Calculated properties

HSE06 on r2SCAN+rVV10 geometries predicts that a missing O atom at the (010) 180° domain wall of ferroelectric orthorhombic HfO2 (space group Pca2₁) (tetragonal order retained and polar layers in registry across the DW, defect charge +1, site (0.25, 0.25, 0.25) of the nonpolar reference cell, O site coordination 4, 1 defect/53 Å² of DW, DW propagation by intra-tetrahedral O displacement) (remark: not checked against measurements; uncorrected for its images' field, which can attract the wall) has an energy barrier for the domain wall to step through the defect in the easier direction of 0.038 eV, a migration barrier for the domain-wall step through the defect, harder direction of 0.406 eV, an overall activation energy for the domain wall to cross the defect, easier direction of 0.724 eV and a maximum cumulative energy rise as the domain wall passes the defect, harder direction of 0.727 eV.